Cu2BeGeS4 (I-42m)
functional: r2SCAN with spin–orbit coupling
remark: The undoped crystal's own electrons and holes change the coefficient by 10 μV/K or more up to 10¹⁸ per cm³ at 600 K and up to 10¹⁹ at 900 K, and the second set's often at heavier doping and lower temperature too. Those values, of which some even have their sign reversed, hang on the gap, and on giving electrons and holes the same relaxation time. r2SCAN usually makes a gap too narrow. HSE06 gives these bands a gap of 1.53 eV
intrinsic electrical conductivity in the a direction divided by the relaxation time at 600 K: 0.012 ×10¹⁸ per Ω m s
intrinsic electrical conductivity in the a direction divided by the relaxation time at 900 K: 0.22 ×10¹⁸ per Ω m s
intrinsic electrical conductivity in the c direction divided by the relaxation time at 600 K: 0.0061 ×10¹⁸ per Ω m s
intrinsic electrical conductivity in the c direction divided by the relaxation time at 900 K: 0.092 ×10¹⁸ per Ω m s